Computed values

When a S<sub>Sn</sub> center in alpha-SnS (Pnma, No. 62) is calculated with r2SCAN+rVV10 with HSE06 band edges (remark: further charges may be stable), the transition level above valence band (0/-2) is 0.51 eV and the transition level below conduction band (0/-2) is 0.66 eV.
We ran HSE06 on a Ti<sub>i</sub> center in triclinic HfTiO<sub>4</sub> (P-1, No. 2) (remark: further charges may be stable) and found that its transition level above valence band (+1/0) is 4.71 eV and its transition level below conduction band (+1/0) is 0.24 eV.
We ran HSE06 on a F<sub>O</sub> center in monoclinic Na<sub>2</sub>BeB<sub>2</sub>O<sub>5</sub> (C2/c, No. 15) (crystallographic site 8f, atomic coordinates (0.17, 0.09, 0.87)) and found that its transition level above valence band (+1/-1) is 4.99 eV and its transition level below conduction band (+1/-1) is 1.77 eV.
When a P<sub>Si</sub> center in orthorhombic Ag<sub>2</sub>SiO<sub>3</sub> (P2<sub>1</sub>2<sub>1</sub>2<sub>1</sub>, No. 19) is calculated with r2SCAN with HSE06 band edges, the transition level above valence band (+1/0) is 1.93 eV and the transition level below conduction band (+1/0) is 0.09 eV.
We ran r2SCAN+rVV10 with HSE06 band edges on a V<sub>Se</sub> center in monoclinic SrTeSe<sub>2</sub> (Pm, No. 6) (2c position, (x, y, z) = (-0.01, 0.25, 0.65)) (remark: further charges may be stable) and found that its transition level above valence band (+2/0) is 0.04 eV, its transition level below conduction band (+2/0) is 0.90 eV, its transition level above valence band (0/-2) is 0.64 eV and its transition level below conduction band (0/-2) is 0.30 eV.
When a H<sub>i</sub> center in orthorhombic Pb<sub>3</sub>ZrTi<sub>2</sub>O<sub>9</sub> (Pmm2, No. 25) is calculated with r2SCAN with HSE06 band edges, the transition level above valence band (+1/-1) is 2.72 eV and the transition level below conduction band (+1/-1) is 0.66 eV.
When an Ag<sub>In</sub> center in chalcopyrite AgInSe<sub>2</sub> is calculated with HSE06, the transition level above valence band (-1/-2) is 0.78 eV and the transition level below conduction band (-1/-2) is 0.15 eV.
When vanadium substituting for titanium in monoclinic TiGe<sub>2</sub>O<sub>6</sub> (C2/c, No. 15) is calculated with r2SCAN with HSE06 band edges (remark: further charges may be stable), the transition level above valence band (+1/0) is 2.71 eV, the transition level below conduction band (+1/0) is 2.42 eV, the transition level above valence band (0/-1) is 3.64 eV and the transition level below conduction band (0/-1) is 1.49 eV.
When an O<sub>i</sub> center in monoclinic Zn<sub>2</sub>As<sub>2</sub>O<sub>7</sub> (C2/c, No. 15) is calculated with HSE06 (remark: further charges may be stable), the transition level above valence band (+2/+1) is 1.13 eV, the transition level below conduction band (+2/+1) is 3.07 eV, the transition level above valence band (+1/0) is 2.00 eV, the transition level below conduction band (+1/0) is 2.19 eV, the transition level above valence band (0/-2) is 2.07 eV and the transition level below conduction band (0/-2) is 2.13 eV.
We ran r2SCAN on N on O's site next to N on O's site in HfSiO4 (I41/amd) (remark: the host may rearrange around N_O–N_O(+3)) and found that its transition level above valence band (+3/+2) is 0.79 eV.
We ran HSE06 on La on Ba's site in Ba2CaPd3O6 (Fmmm) (site 8f at 0.25 0.25 0.25) (remark: further charges may be stable) and found that its transition level above valence band (+1/0) is 1.92 eV and its transition level below conduction band (+1/0) is 1.14 eV.
We ran HSE06 on a V<sub>O</sub> center in monoclinic Sr<sub>2</sub>RhSbO<sub>6</sub> (P2<sub>1</sub>/c, No. 14) (Wyck. 4e, frac. coords [0.25, 0.72, 0.46]) and found that its transition level above valence band (+1/0) is 0.27 eV, its transition level below conduction band (+1/0) is 1.76 eV, its transition level above valence band (0/-1) is 1.50 eV and its transition level below conduction band (0/-1) is 0.53 eV.
We ran HSE06 on a Ba<sub>i</sub> center in monoclinic BaTi<sub>5</sub>O<sub>11</sub> (P2<sub>1</sub>/c, No. 14) and found that its transition level above valence band (+2/+1) is 3.69 eV and its transition level below conduction band (+2/+1) is 0.68 eV.
We ran r2SCAN with HSE06 band edges on a Sb<sub>Ge</sub> center in orthorhombic Y<sub>4</sub>GeO<sub>8</sub> (Pnma, No. 62) and found that its transition level above valence band (0/-1) is 2.35 eV and its transition level below conduction band (0/-1) is 2.65 eV.
When an As<sub>S</sub> center in monoclinic Sr<sub>2</sub>P<sub>2</sub>S<sub>6</sub> (P2<sub>1</sub>/c, No. 14) (Wyck. 4e, frac. coords [0.28, 0.69, 0.96]) is calculated with HSE06 (remark: further charges may be stable), the transition level above valence band (+3/+1) is 0.41 eV, the transition level below conduction band (+3/+1) is 3.86 eV, the transition level above valence band (+1/0) is 1.48 eV, the transition level below conduction band (+1/0) is 2.80 eV, the transition level above valence band (0/-1) is 1.90 eV and the transition level below conduction band (0/-1) is 2.38 eV.
We ran r2SCAN with HSE06 band edges on a N<sub>P</sub> center in rhombohedral B<sub>6</sub>P (R-3m, No. 166) and found that its transition level above valence band (0/-1) is 2.15 eV, its transition level below conduction band (0/-1) is 1.06 eV, its transition level above valence band (-1/-2) is 3.15 eV and its transition level below conduction band (-1/-2) is 0.07 eV.